1. Ru(0001)/w-AlN(0001)/Ru(0001) junction in short circuit, 8 cation planes thick, hcp Ru strained to fit the film, abrupt single-domain model, with 2/3 N added for each outermost cation at its top interface, polarized away from the top interface: RPBE on r²SCAN+rVV10 geometries (remark: the same calculation in HSE06 missed its lab check) n-type SBH (polarization away from the interface) 1.46 eV, electron injection barrier at the electrode to which the polarization points 2.73 eV, hole barrier Φh at the interface with negative bound polarization charge 2.90 eV, hole Schottky barrier height with polarization pointing toward the interface 1.63 eV
2. bare (110)-oriented surface of rutile-structured SnO₂, C atom (in C9H17HfN2; bonded to H, 2 C and Hf; one of 5 alike) of reacted HfCp(NMe2)3 (split into C9H17HfN2 (on O) and C2H6N (on Sn)), surface concentration Γ = 0.78 nm⁻²: r²SCAN ΔSCF on r²SCAN+rVV10 geometries (remark: its lab check passed, but had no case like this; other products may be lower) BE(C 1s) relative to E_vac of the surface prior to adsorption (single-line experimental calibration) 290.78 eV
3. SiH3SiHSiH3 adsorbed on Si-terminated C54-TiSi2(111) precovered with 3.7 N(CH3)2 per nm², 1.36 nm² cell: rev-vdW-DF2 (remark: the surface itself rearranges; the layer rearranges into a higher form than its reference, and a lower one may exist) net Bader charge of the adsorbate -0.39 e, adsorption-induced work function change 0.63 eV, wavenumber of the stiffest harmonic adsorbate mode 2147 cm⁻¹
4. gas-phase dissociative ionization e⁻ + ZnH(NMe2) → ZnH + NMe2⁺ (rearranged) + 2 e⁻: ωB97M-V//ωB97X-D3(BJ) (remark: not checked against measurements) 0 K thermochemical limit for the reaction 8.70 eV
5. the aqueous cleavage of the Si-H bond of SiH-H on an edge of a ten-atom cage cut from silicon and capped with H, as on a (100) face (a cluster model of silicon) by water (helped by H3PO4), 3 further explicit waters, etchant at 1 mol/L, direct path with no adduct: ωB97M-V/SMD//B3LYP-D4 (remark: this method missed its lab check; the change with temperature is unreliable) Gibbs free energy barrier at 80 °C (largest rise from the reactants or any preceding minimum) 152.7 kJ mol⁻¹, decadic logarithm of the Eyring–Polanyi rate per bond in s⁻¹ at 80 °C with etchant at 1 mol dm⁻³ -9.7, Gibbs free energy barrier at 160 °C (largest rise from the reactants or any preceding minimum) 169.4 kJ mol⁻¹, decadic logarithm of the Eyring–Polanyi rate per bond in s⁻¹ at 160 °C with etchant at 1 mol dm⁻³ -7.5
6. the aqueous equilibrium [Au(C3H4N2)(H2O)3]³⁺ + C3H4N2 ⇌ [Au(C3H4N2)2(H2O)2]³⁺ + H2O, ligand, in any protonation state: pyrazole: r²SCAN-D4/SMD//B3LYP-D4 with 12 explicit outer waters (remark: the same calculation in ωB97M-V/SMD missed its lab check; the method's mean absolute error on like measurements is 2.9 log units) log10 of the stability constant at 25 °C 7.9
7. Be/Sn co-substituted wurtzite AlN with cation-site fractions of 16.7% Be and 16.7% Sn, zero stress, single Al₃₂Be₈Sn₈N₄₈ SQS, homogeneous polarization switching via the nonpolar h-BN-like phase: HSE06 on r²SCAN+rVV10 geometries (remark: not checked against measurements) ΔEsw (switching barrier) 290.6 meV per formula unit
8. OH-terminated monoclinic ZrO₂(-111) (4.5 bridging OH nm⁻²), band of the bend of OH bonded to Hf and two Zr (the higher in wavenumber of 2 such; one mode per cell) at the reacting site before the step O-HfCl3* + H2O → O-HfCl2(OH)* + HCl (earlier: HfCl4 binds at O-H and loses Cl as HCl), computational cell 1.3 nm² in area: rev-vdW-DF2 (remark: not checked against measurements) IR intensity per cell from the dynamic dipole normal to the surface 36 km/mol